compound & space group & system & theory & remark & result \\
\hline
RuO2 & - & (100) film, about 11 Å thick, with Se for the outermost O & DFT-PBE & - & work function 5.1 eV \\
Li2NiIn & F-43m & - & DFT-PBEsol & - & density of states within about 0.4 eV of the Fermi level 0.435 states/eV per atom \\
β-bismuth monoiodide & C2/m & point defect Pb_Bi (5-fold site), sublattice concentration 1/12 & PBE+D3(BJ) & - & lattice constant a 14.52 Å; lattice constant b 4.378 Å; lattice constant c 10.55 Å; mean distance from the doped site to its 5 nearest neighbours 3.204 Å; change in volume per atom -0.522 % \\
SnSiGe2 & R3m & Sb substituting for Si (site 2 of 2), 1 in 8 & DFT-PBEsol & - & substitution energy 0.4 eV \\
WMoSe2Te2 & P3m1 & neutral W-on-Mo antisite, 24-atom cell, from the pure elements & r2SCAN+rVV10 & doubtful: it includes the strain energy of another functional's geometry & formation energy 0.6 eV \\
orthorhombic GeSiTi2 & Pmmm & neutral point defect V_Ti (site 2 of 2), 32-atom simulation cell & DFT-PBEsol & - & density of states within about 0.4 eV of the Fermi level 0.667 states/eV per atom \\
low cristobalite (silica) & - & point defect Sb_Si, 12.5% Sb-doped & DFT (LDA) & - & net spin moment of the cell 1 μB; largest spin moment on one atom 0.192 μB \\
tetragonal zirconium titanate & I4_1/amd & - & PET-OMat-S (machine-learned potential) & - & volume 13 Å³/atom \\
trigonal Cd3Mg3S5Se & P3m1 & neutral point defect V_Mg (next to 1 S and 3 Se), 36-atom simulation cell & DFT-PBE & - & mean outward shift of the defect site's first shell of neighbours -0.043 Å; largest shift of a host atom 0.079 Å \\
ZrF2 & - & sheet & DFT-PBEsol & - & highest zone-centre vibration of the computed cell 520.8 cm⁻¹ \\
wurtzite InN & P63mc & (10-10) surface, 15.5 Å film & rSCAN & doubtful: it includes the strain energy of another functional's geometry & surface energy 1.4 J/m2 \\
trigonal AsCd2MgP & P3m1 & - & PET-OMat-S (machine-learned potential) & - & lowest optical phonon at the zone centre (negative if imaginary) 70.02 cm⁻¹ \\